Calculated properties

hexagonal BN, carbon-on-boron substitution, at the measured lattice, charge -1, atom: C with 3 N at 1.49 Å, part of the defect
functional: r2SCAN ΔSCF
remark: such values missed their lab check
C 1s XPS chemical shift vs. C on the N site (q = -1): 4.03 eV
initial-state C 1s binding-energy shift with respect to the C_N defect with charge -1: 4.28 eV
C 1s XPS shift due to final-state effects (referenced to carbon substituting for nitrogen in the -1 charge state): -0.25 eV

HfO2 (Pca21, #29), strontium-on-hafnium substitution next to a strontium-on-hafnium substitution, charge -1, spin 1/2, about C1 symmetry, nucleus: Sr with 8 O at 2.31 to 3.12 Å, part of the defect, 3.35 Å from the atom with the most spin
functional: r2SCAN on HSE06 geometries
remark: the electron may be partly the host's own
C_Q(⁸⁷Sr): -62.4 MHz
∫(ρ↑ − ρ↓) dV over the atom's Voronoi cell: 0.000 electrons

amorphous ternary oxide containing gallium and zinc in a mole ratio of 1 to 2, O atom (bonded to 1 Ga and 2 Zn; 2.88 Å from the defect) at an O vacancy with one H 2.1 Å away (charge +1; as H on metal; the missing O was bonded to 3 Ga; the metals nearest to the vacant site are Ga at 1.9 Å, Ga at 2.2 Å, Ga at 2.4 Å, Zn at 2.6 Å and Zn at 2.7 Å)
functional: r²SCAN
remark: such values missed their lab check; a learned potential made the glass
oxygen-17 quadrupolar coupling C_Q: 4.63 MHz
EFG asymmetry parameter η: 0.78

interstitial O near the interface of SiO2 on Si0.5Ge0.5(001) strained to Si, 0.3 Å into the amorphous SiO2 from interface 1, bonded to 2 Si at charge 0, bonded to 2 Si at charge -2
functional: HISS
remark: one site in one model; one charge is only metastable; its rebonding leaves an atom further out short of a bond; the same calculation in HSE06 missed its lab check
thermodynamic charge transition level ε(0/-1) referenced to the Si0.5Ge0.5 valence band maximum: 3.73 eV
thermodynamic charge transition level ε(0/-2) referenced to the Si0.5Ge0.5 valence band maximum: 2.35 eV

amorphous ternary oxide containing indium and gallium in a mole ratio of 1 to 1, O atom (bonded to 2 In and 1 Ga; 1.60 Å from the defect) at interstitial H (charge -1; as a hydroxyl; nearest metals Ga at 2.3 Å, Ga at 2.5 Å, In at 2.5 Å, In at 3.2 Å and In at 3.2 Å)
functional: r²SCAN
remark: not checked against measurements; a learned potential made the glass; metals trap two of the electrons, and in HSE06 such forms are almost never as stable as charge +1; includes a lasting rearrangement of the glass; without the cell's charged background, about 0.2 eV higher per unit of positive charge; with the core hole its sign may differ
ΔE_B(O 1s, initial state) with respect to the pristine-film O average: -0.59 eV
defect-induced initial-state shift in the O 1s binding energy of the same atom: -0.19 eV

cyclo[CCHCHCHCH](ads) + O(ads) → cyclo[CCCHCHCH](ads) + OH(ads) on Rh(100)
functional: RPBE//rev-vdW-DF2
remark: not checked against measurements
energy change of the surface reaction, each species adsorbed on its own: -0.07 eV

Mg on Hf's site near the interface of monoclinic HfO2(001) on amorphous SiO2, depth 1.2 Å into m-HfO2 measured from interface 2, 7 O neighbours
functional: HSE06
remark: one site in one model
total spin moment in charge state 0: 0.00 Bohr magnetons
minimum bond length at the Mg atom (Mg–O bond), charge state 0: 1.914 Å
Q(Mg) from IAO analysis, charge state 0: 1.64 e

aqueous-phase Si–Cl bond breaking induced by the OH⁻ ion in Si(SiH3)3–Cl (model cluster for halogen-etched silicon), adduct-free direct pathway, 1 M etchant, 2 added explicit waters
functional: PBE0-D3(BJ)/SMD//B3LYP-D4
remark: this method missed its lab check; rough, as its top isn't a saddle
ΔG‡ at 25 °C (maximum rise in G from the reactants or any prior minimum): 38.0 kJ mol⁻¹
log10 of the Eyring rate constant per bond (s⁻¹) at 25 °C and 1 M etchant: 6.1

HfSi2 (Cmcm, #63), suspended (001)-oriented film, 0.55 nm in thickness,, 3-layer slab
functional: r²SCAN
relaxed interlayer distance between layers 1 and 2 from the top: 1.809 Å
relaxed interlayer distance between layers 2 and 3 from the top: 1.809 Å

Ti(cyclo[CCHCHCHCH]) adsorbed on Al-terminated γ-TiAl(110) precovered with 15.3 Al per nm², 1.37 nm² of surface per periodic cell
functional: rev-vdW-DF2
remark: the surface itself rearranges; the layer rearranges into a higher form than its reference, and a lower one may exist
adsorbate net charge from Bader charge analysis: -0.16 e
adsorption-induced work function change: -0.20 eV
highest harmonic vibrational frequency of the adsorbate: 3146 cm-1

amorphous ternary oxide containing indium and zinc in a mole ratio of 1 to 3, Zn atom (neighbours O at 1.97, 1.98 and 2.12 Å; H at 1.63 Å; nearest metal Zn at 2.93 Å; 1.63 Å from the defect) at interstitial H (charge -1; as H on metal; nearest metals Zn at 1.6 Å, Zn at 1.7 Å, Zn at 2.8 Å, Zn at 3.1 Å and Zn at 3.2 Å)
functional: r²SCAN
remark: such values missed their lab check; a learned potential made the glass; usually not the lowest form at this charge; includes a lasting rearrangement of the glass
C_Q (e²qQ/h) of ⁶⁷Zn: 12.1 MHz
EFG asymmetry parameter η: 0.30

surface-hydroxylated bixbyite-structured In2O3(111) bearing 3.4 bridge-bonded OH per nm², N atom (in C12H33HfN4; bonded to H, 2 C and Hf; donating an H bond to O) of reacted Hf(NEtMe)4 (turned into C12H33HfN4 (with H from the slab, on O)), surface coverage 0.56 nm⁻²
functional: r2SCAN ΔSCF on r2SCAN+rVV10 geometries
remark: its lab check passed, but had no case like this; other products may be lower
BE(N 1s) relative to E_vac of the surface prior to adsorption (single-line experimental calibration): 404.06 eV

a shorted capacitor of polar (Pca21) ZrO2 (001) between Ti-ended TiN(111) electrodes, 8 cation planes thick, rock-salt TiN strained to fit the film, abrupt single-domain model, polarization counted from cubic fluorite, with 1/2 O removed and 1/2 F added for each outermost cation at its top interface, at the bottom electrode
functional: spin-polarized r2SCAN+rVV10 on geometries relaxed without spin
remark: the same calculation in r2SCAN+rVV10 missed its lab check; a band edge is near the Fermi level in r2SCAN+rVV10, so carriers may spill into the film; electrons in the film probably pin an interface's barrier; includes any change in the interface's bonding
change in electron Schottky barrier height on polarization reversal (P away from minus toward the electrode): 0.61 eV

vacant O site near the amorphous Al2O3/monolayer WSe2 interface, interface 2, depth 5.5 Å into a-Al2O3, 3 aluminum neighbors
functional: HISS
remark: one site in one model; shallow levels aren't counted; includes a wider rearrangement of the stack; a lower structure may be missing
most stable charge state for E_F at the valence band maximum of monolayer WSe2: 2 e
energetically favored charge state for a Fermi energy at the bottom of the conduction band of single-layer WSe2: 0.00 e

zircon-type O4SiZr, copper-on-silicon substitution
functional: r2SCAN with HSE06 band edges
remark: this method missed its lab check
highest stable charge state: 1 e
lowest charge state that is stable: -3 e

Co diffusion along the coincidence interface of Cu(111) with O-terminated α-quartz SiO2(0001), matched at 4:1 surface cells, rotated by 0°, SiO2 strained by 2.8% and 2.8%
functional: PBEsol
remark: the same calculation in r2SCAN missed its lab check; an idealized interface; may depend on the cell's width
activation energy for diffusion along [-101] (including any defect formation energy): 1.09 eV
activation energy in the easiest direction minus the bulk value: -1.27 eV
activation enthalpy of s·δ·D_gb relative to volume diffusion, lowest-energy direction: -1.31 eV

parallel bilayer of MgI2 sliding from AbC AbC to AbC BcA stacking, stacking listed bottom to top, anions in uppercase
functional: optB86b-vdW
remark: not checked against measurements; sensitive to the choice of valence shells
E_bind in the AbC AbC stacking: 15.71 meV Å⁻²
barrier for layer sliding away from the AbC AbC registry: 16.75 meV per unit cell
sliding barrier per area out of AbC AbC stacking: 1.125 meV Å⁻²
interlayer slip barrier from AbC BcA stacking: 13.30 meV per unit cell
peak interlayer shear stress out of AbC AbC stacking: 229 MPa

extra hydrogen atom in an interstitial position near the boundary between Al2O3 (amorphous) and MoS2 (monolayer), monolayer MoS2, 0.1 Å from interface 2, O CN = 1 at q = +1, Al CN = 1 at q = -1
functional: HSE06+D3(BJ)
remark: one site in one model; one charge is only metastable; includes a wider rearrangement of the stack; not converged with the cell's size; this method missed its lab check
0/-1 transition energy above the valence-band top of single-layer MoS2: 3.00 eV
E_C − ε(0/-1) for monolayer MoS2: -0.88 eV
ε(0/-1) − E_VBM, a-Al2O3: 4.12 eV
thermodynamic transition level (0/-1), energy below the conduction band minimum of amorphous Al2O3: 1.31 eV

polar o-Hf0.75Zr0.25O2 with 3.12% of the cations replaced by Ti, 0 GPa, one Hf23Zr8TiO64 quasirandom supercell, spatially uniform +P to −P switching, cross-plane oxygen motion through Pbcm
functional: r2SCAN+rVV10
remark: not checked against measurements
polarisation switching barrier: 149.9 meV per formula unit
reaction energy of polarization switching, E_final − E_initial, without dopant rearrangement: -0.4 meV per formula unit
half of the polarisation reversal 2P_s along the c-axis: 68.1 μC/cm2

polar orthorhombic (Pca21) Hf0.5Zr0.5O2 with Al on 6.25% of the cation sites and Cl on 3.12% of the anion sites, stress-free, one quasi-random Hf15Zr15Al2O62Cl2 cell, single domain, axis 1 the long one and 3 along the polarization as counted from fluorite
functional: HSE06
remark: not checked against measurements
elastic constant C11: 230 GPa
elastic constant C22: 374 GPa
elastic constant C33: 369 GPa
elastic constant C23: 117 GPa
elastic constant C13: 47 GPa
elastic constant C12: 91 GPa

AlN, sulfur-on-nitrogen substitution next to a missing nitrogen atom, charge -1, spin 1/2, about C1 symmetry, nucleus: N with 4 Al at 1.84 to 1.93 Å, 4.37 Å from the atom with the most spin
functional: DD-PBE0 on HSE06 geometries
isotropic part of the nitrogen-14 hyperfine tensor: 17.7 MHz
¹⁴N dipolar HFCC A_dip (A∥ = A_iso + 2A_dip): 1.55 MHz
C_Q(¹⁴N): -0.43 MHz
∫(ρ↑ − ρ↓) dV over the atom's Voronoi cell: 0.037 electrons

Al(CH3)2Cl* dissociating to Al(CH3)Cl* + CH3* on Al/Cu-terminated η2 CuAl(001) in the b < c < a axis convention
functional: optB88-vdW//rev-vdW-DF2
remark: this method puts whole depositions too far uphill
energy change of the surface reaction, each species adsorbed on its own: -0.20 eV

V_O defect in amorphous In-Ga-Zn oxide, In/Ga/Zn = 3/1/1
functional: DD-PBE0
remark: a learned potential made the glass; not checked against measurements
spread (σ) between samples of the long-range migration energy barrier from the most stable site, charge +2: 0.29 eV

SiH2I2* → SiH2I* + I* over Si-terminated Mo3Si(110) in the presence of 3.0 CO per nm², 1.35 nm² of surface per periodic cell
functional: harmonic transition-state theory on r2SCAN+rVV10//rev-vdW-DF2
remark: the same calculation in rev-vdW-DF2 missed its lab check on clean surfaces' barriers; it may split as it lands
log10 of the forward rate coefficient in s⁻¹ at 200 °C: 11.1
log10 of the forward rate coefficient in s⁻¹ at 300 °C: 11.4
log10 of the forward rate coefficient in s⁻¹ at 400 °C: 11.6

cubic O3Y2, aluminum-on-yttrium substitution next to a silicon-on-yttrium substitution, charge +1, on the Y site with 6 O at 2.28 Å and the Y site with 6 O at 2.25 to 2.33 Å, atom: Si with 4 O at 1.66 to 1.69 Å, part of the defect
functional: PBEsol ΔSCF on r2SCAN geometries
remark: such values missed their lab check; the frozen core may make Si's shifts 10 to 20% too large
Si 2p XPS chemical shift vs. Si on the Y site (q = +1): -0.17 eV

cubic AsB (F-43m, #216), scandium-on-boron substitution, charge 0, atom: As with 3 B at 2.10 Å and 1 Sc at 2.91 Å, 1.9 Å from the defect
functional: HSE06 ΔSCF on r2SCAN geometries
remark: such values missed their lab check; one k-point can split like atoms by about 0.3 eV
ΔBE(As 3d) vs. defect-free bulk: -0.90 eV

reaction 4 Cu(s) + Cu(hfac)2(g) → 5 CuF2(s) + 8 C(s) + 2 CO2(g) + 2 HF(g), hfac: hexafluoroacetylacetonate
functional: r2SCAN+rVV10//rev-vdW-DF2
remark: this method missed its lab check, putting depositions too far uphill
ZPE-uncorrected reaction energy (electronic energies only): -7.94 eV
free energy change of the reaction at 200 °C, 1 bar of each gas: -9.89 eV
free energy change of the reaction at 300 °C, 1 bar of each gas: -10.25 eV
free energy change of the reaction at 400 °C, 1 bar of each gas: -10.61 eV

antipolar Pbca-ZrO2 with 6.25% of the host cations replaced by zinc and 6.25% by molybdenum, unstressed, disorder represented by a single Zr28Zn2Mo2O64 quasirandom cell
functional: LDA
remark: not checked against measurements
E − E_Pca2_1: -4.8 meV per formula unit

the reaction Sc(Me-amd)3(g) + 13/2 SiCl4(g) → ScSi(s) + 11/2 SiCl2(g) + 3 C2H2(g) + 6 HCN(g) + 15 HCl(g), Me-amd: N,N'-dimethylacetamidinate
functional: optB88-vdW//rev-vdW-DF2
remark: this method missed its lab check, putting depositions too far uphill
ZPE-uncorrected reaction energy (electronic energies only): 40.36 eV
free energy change of the reaction at 200 °C, 1 bar of each gas: 21.52 eV
free energy change of the reaction at 300 °C, 1 bar of each gas: 18.12 eV
free energy change of the reaction at 400 °C, 1 bar of each gas: 14.73 eV

protolytic elimination of C2H6 from Ga(C2H5)I2 + HI to form GaI3 in the gas phase
functional: ωB97M-V//ωB97X-D3(BJ)
remark: this method missed its lab check on activation energies
enthalpy of the singlet transition state relative to the separated reactants at 298 K: 52.0 kJ mol⁻¹

ordered In0.5Al0.5P (P-4m2, #115), iodine-on-phosphorus substitution, growth conditions chosen to minimise the dopant's formation energy, chemical potentials of -1.06 eV (I) and -0.73 eV (P) referenced to the elements
functional: r2SCAN with HSE06 band edges
remark: the defect may not keep this charge in a larger cell; not checked against measurements
E_form at the VBM (q = -1): 6.19 eV

phosphorus-doped TiO2 (anatase) with titanium vacancies (Ti sites per 16 f.u.: 4 substituted, 1 empty), lowest-energy config. found, stress σ = 0, s.g. P1, ideal anatase axes a ≤ b
functional: r2SCAN+rVV10
remark: not checked against measurements; includes local shifts around the defects
site-averaged Ti polar displacement δ_a: 0.013 Å
mean Ti polar displacement ⟨u_b⟩: 0.120 Å
average polar displacement of Ti along c: 0.085 Å
P_ionic from formal oxidation states: 38.2 μC/cm2